The recoil ejection of SiCl(NH2) from the surface of HCl-modified (3.4 nm⁻²) reconstructed a-Si₃N₄ surface with NH₂ and NH (kick along the outward normal to the group SiCl(NH2) as a whole, which has 2 Si-N bonds to the surface and whose Si lies 1.89 Å below the highest atom, 1.16 nm² cell at 0 K, one trajectory after a recoil of 17.62 eV) was studied in r2SCAN molecular dynamics (remark: a learned potential made the glass), where its out-of-plane translational kinetic energy of the SiCl(NH₂) group at time 8.23 fs equals 15.16 eV, its out-of-plane translational kinetic energy of the SiCl(NH₂) group at time 16.82 fs equals 11.29 eV, its out-of-plane translational kinetic energy of the SiCl(NH₂) group at time 27.31 fs equals 7.44 eV, its out-of-plane translational kinetic energy of the SiCl(NH₂) group at time 40.81 fs equals 4.80 eV, its out-of-plane translational kinetic energy of the SiCl(NH₂) group at time 56.99 fs equals 3.61 eV and its out-of-plane translational kinetic energy of the SiCl(NH₂) group at time 74.47 fs equals 3.35 eV.